First-principles data

| formula | symmetry | case | functional | remark | pair binding energy for (V_Hf-V_O) (q = +1) from V_Hf (q = -1) + V_O (q = +2) (isolated defects minus complex) [eV] |
|---|---|---|---|---|---|
| HZO (HfZrO4) | #7 | vacancy-vacancy pair (VHf–VO), chemically ordered alloy | HSE06 | the host may rearrange around v_Hf–v_O(+1); the host may rearrange around v_Hf(-1); v_Hf can rearrange into a lower defect | 1.70 |